1. hydroxylated monoclinic HfO₂(001) surface (7.6 bridging OH/nm²), surface Hf atom (bonded to 6 O, and to S of the adsorbate; 1.1 Å below the adsorbate-free surface's top heavy atom) beside intact adsorbed H2S, coverage 0.95 per nm²: r²SCAN+rVV10 min. Hf-O bond distance 1.99 Å, largest bonded Hf–O distance 2.24 Å, interatomic distance of the Hf-S bond (substrate to adsorbate) 2.87 Å